First-principles data

Q: What does r2SCAN+rVV10 give for cubic Ir (110) on an antiperovskite Sr₃BiN (110) substrate (remark: this method failed a lab check: work of separation)?
A: The work of interfacial separation is 2.61 J/m^2.

Q: What does r2SCAN+rVV10 give for trigonal Ni₂In₃ (101̄0) on a cubic Rb₂Te (111) substrate?
A: The minimum distance across the interface d_min is 2.95 Å and the interface dipole barrier is 2.48 eV.

Task: estimate the r2SCAN+rVV10 result for the cubic CdS (110)/tetragonal AlGaAs₂ (112) [zincblende (110)] heterojunction, lattice match 2 (remark: not checked against measurements).
Answer: valence band step from AlGaAs₂ to CdS -1.06 eV and conduction band step from AlGaAs₂ to CdS -0.92 eV

Q: What does dielectric-dependent PBE0 give for the Ti₀.₇Y₀.₃O₁.₈₅/4H-SiC insulator-semiconductor interface (remark: a learned potential made the glass)?
A: The computed dielectric film band gap (E_g) is 4.906 eV.

Task: estimate the r2SCAN with HSE06 band edges result for the interface between HfTa and ZrO₂ (remark: a learned potential made the glass; doubtful).
Answer: p-type Schottky barrier 4.217 eV

Task: estimate the r2SCAN+rVV10 with HSE06 band edges result for the cubic CdSe (110)/β-KBiS₂ (101̄4) heterojunction.
Answer: valence band step from KBiS₂ to CdSe 0.12 eV

Task: estimate the r2SCAN+rVV10 with HSE06 band edges result for ZrO₂ (101) (tetragonal zirconia type) covered by Pt₃Sn (111).
Answer: n-type Schottky barrier 2.19 eV

Q: What does r2SCAN+rVV10 give for the hexagonal BeO (101̄0)/cubic Si (100) heterojunction (remark: this method missed its lab check)?
A: The valence band step from Si to BeO is -4.07 eV.

Task: estimate the r2SCAN+rVV10 result for fcc Ni (111) on a rhombohedral GeSb₂Te₄ (0001) substrate (remark: this method failed a lab check: work of separation).
Answer: work of interfacial separation 1.53 J/m^2

Q: What does r2SCAN+rVV10 with HSE06 band edges give for the rhombohedral Al₂O₃ (0001)/pyrite-type RuTe₂ (111) heterojunction?
A: The valence band step from RuTe₂ to Al₂O₃ is -0.15 eV and the conduction band step from RuTe₂ to Al₂O₃ is 7.35 eV.

Task: estimate the r2SCAN result for the interface between crystalline Hf₃MoN₄ and HfO₂, with 2 interfacial O atoms per nm² (remark: a learned potential made the glass; this method failed its lab check).
Answer: effective metal work function 3.688 eV

Task: estimate the HSE06 + SOC result for the interface of AlGaAs (Al fraction 0.9375) with GaAsP (P fraction 0.3125), (001) orientation, at the in-plane lattice constant of GaAs.
Answer: conduction band step from Al₀.₉₃₇₅Ga₀.₀₆₂₅As to GaAs₀.₆₈₇₅P₀.₃₁₂₅ 0.045 eV, valence band step from GaAs₀.₆₈₇₅P₀.₃₁₂₅ to Al₀.₉₃₇₅Ga₀.₀₆₂₅As -0.463 eV, computed band gap E_g of Al₀.₉₃₇₅Ga₀.₀₆₂₅As 1.968 eV and computed band gap E_g of GaAs₀.₆₈₇₅P₀.₃₁₂₅ 1.550 eV

Q: What does r2SCAN give for the ZrNi₂Ga/6H-SiC (0001̄) interface?
A: The interfacial energy γ is 1.44 J/m^2.

Q: What does r2SCAN+rVV10 with HSE06 band edges give for HfS2 on MoSSe?
A: The conduction band step from MoSSe to HfS₂ is -1.193 eV.

Q: What does r2SCAN with HSE06 band edges give for the YIn₃/diamond (111) interface (remark: this method failed its lab check)?
A: The n-type Schottky barrier is 4.08 eV and the p-type Schottky barrier is 1.22 eV.

Task: estimate the r2SCAN+rVV10 result for cubic BaZrO₃ (100) on an orthorhombic SrZrO₃ (010) substrate.
Answer: work of interfacial separation 2.82 J/m^2, minimum distance across the interface d_min 2.08 Å and interface dipole barrier 1.38 eV

Q: What does r2SCAN+rVV10 give for hexagonal MoS₂ (0001) on a cubic PbSe (111) substrate?
A: The work of interfacial separation is 0.28 J/m^2, the minimum distance across the interface d_min is 3.23 Å and the interface dipole barrier is 0.78 eV.

Task: estimate the r2SCAN+rVV10 with HSE06 band edges result for orthorhombic perovskite-structured LaScO₃ (001) covered by Sr (111).
Answer: n-type Schottky barrier 1.39 eV

Q: What does r2SCAN give for TiC(111)/4H-SiC(0001) interface with interstitial chlorine (3.05·10¹⁴ at./cm²) (remark: a lone dopant may differ; an idealized interface; this method failed its lab check on Si and Ge)?
A: The energy change on moving the dopant from bulk 4H-SiC to the interface is -5.99 eV, the dopant energy at the interface relative to that in bulk TiC is -0.65 eV, the E_seg(from bulk 4H-SiC) − E_seg(from bulk TiC) is -5.33 eV and the ΔSBH for electrons (doped − undoped) is -0.26 eV.

Q: What does dielectric-dependent PBE0 give for amorphous La0.8Y0.2O1.09N0.27 on InAs (remark: a learned potential made the glass; this method failed its lab check)?
A: The computed dielectric film band gap (E_g) is 3.286 eV.

Q: What does r2SCAN+rVV10 give for tetragonal MoSi₂ (001) on a tetragonal Ca₄Sb₂O (001) substrate?
A: The minimum distance across the interface d_min is 3.11 Å and the interface dipole barrier is 1.44 eV.

Task: estimate the r2SCAN+rVV10 result for orthorhombic TiSi (001) on a tetragonal BaSe₃ (100) substrate.
Answer: minimum distance across the interface d_min 2.32 Å and interface dipole barrier -0.77 eV

Q: What does r2SCAN+rVV10 with HSE06 band edges give for Ni(111) on TiO2(110) (brookite structure)?
A: The n-type Schottky barrier is 0.54 eV.
As measured, Ni on TiO2 (rutile) has a Schottky barrier for electrons of 1.1 eV (film, 298 K, effective barrier, thermally grown oxide on Ti, current-voltage).

Q: What does r2SCAN+rVV10 with HSE06 band edges give for a tetragonal Ni₃P (101) contact on orthorhombic Si₂N₂O (010) (remark: this method failed a lab check: a barrier's change between two metals on one substrate)?
A: The n-type Schottky barrier is 4.18 eV and the p-type Schottky barrier is 2.47 eV.